Simulation summary

pyridine adsorbed on the clean Ta(110) surface, coverage 0.81 per nm², intact / rev-vdW-DF2 (remark: the same calculation in r2SCAN+rVV10 missed its lab check) / binding energy to the surface (negative if bound): -3.38 eV
the aqueous cleavage of the Ge-H bond of GeH(SiH3)2-H (a cluster model of SiGe) by HF, 3 further explicit waters, etchant at 1 mol/L, direct path with no adduct / ωB97M-V/C-PCM//B3LYP-D4 (remark: this method missed its lab check; the change with temperature is unreliable; ωB97M-V's barriers for Ge and SiGe are far above those from measured etch rates) / log10(k<sub>Eyring</sub>/s⁻¹) per bond at 80 °C with 1 mol/L etchant: -11.5